LaRa<sub>2</sub>SbO<sub>6</sub> (space group R-3) (ε_[11-20] = -1.5%, uniaxial) was studied in DFT (PBEsol), where its static dielectric constant equals 25.5. Sn<sub>2</sub>YMg (space group P4/mmm) was studied in hybrid DFT (HSE06), where its volume equals 24.6 Å³ per atom. Ni2BiPTe2 (space group Pm) was studied in optB88-vdW, where its computed band gap equals 0.00 eV. Within GW (G0W0 from r2SCAN), TaAu<sub>3</sub>Se<sub>2</sub>Te<sub>2</sub> (space group Cmm2) is found to have a computed band gap of 1.35 eV. Within DFT (PBEsol), ordered Cs<sub>0.2</sub>K<sub>0.8</sub>Cl<sub>0.2</sub>I<sub>0.8</sub> (space group Immm) is found to have a longitudinal speed of sound in a polycrystal of 2.488 km/s, a transverse speed of sound in a polycrystal of 1.370 km/s and an elastic Debye temperature of 130.2 K. Within DFT (PBEsol), CoLaPoO<sub>6</sub> (space group P312) (+1.5% (0001) biaxial strain) is found to have a lowest optical phonon at the zone centre (negative if imaginary) of 106.9 cm⁻¹. Within DFT (r2SCAN), AgSrAsO<sub>4</sub> (space group Cmcm) (remark: without LO-TO splitting) is found to have a highest zone-center phonon frequency of 835 cm⁻¹. Within DFT (r2SCAN), NbRb<sub>3</sub>O<sub>4</sub> (space group I4/mmm) (remark: doubtful) is found to have a hole mass (harmonic mean over directions) of 0.521 m_e. ordered In<sub>0.2</sub>Al<sub>0.8</sub>P (space group R3m) (+0.5% (0001) biaxial strain) was studied in DFT (PBEsol), where its lowest optical phonon at the zone centre (negative if imaginary) equals 49.21 cm⁻¹. Within DFT (r2SCAN), PdBa<sub>2</sub>H<sub>4</sub> (space group I4/mmm) is found to have a hole mass (harmonic mean over directions) of 1.944 m_e. Within DFT (LDA), AgZrGe<sub>2</sub> (space group P4/nmm) is found to have a formation energy of -0.49 eV per atom. Within HSE12s, PbZn<sub>2</sub>AuCa (space group I4mm) is found to have a lowest optical phonon at the zone centre (negative if imaginary) of 46.47 cm⁻¹.